{"compound": "am-InGaZnO4", "system": "In atom (with a share of the trapped electrons; neighbours O at 2.06, 2.20 and 2.25 Å; nearest metal Zn at 2.48 Å; 4.01 Å from the defect) at interstitial H (charge -1; as a hydroxyl; nearest metals Zn at 2.2 Å, Zn at 2.4 Å, In at 2.8 Å, Ga at 2.9 Å and Zn at 3.1 Å)", "method": "r²SCAN", "remark": "a learned potential made the glass; metals trap two of the electrons, and in HSE06 such forms are almost never as stable as charge +1; includes a lasting rearrangement of the glass", "change in s-orbital occupation in the atomic sphere relative to the same atom in the defect-free structure": 0.19}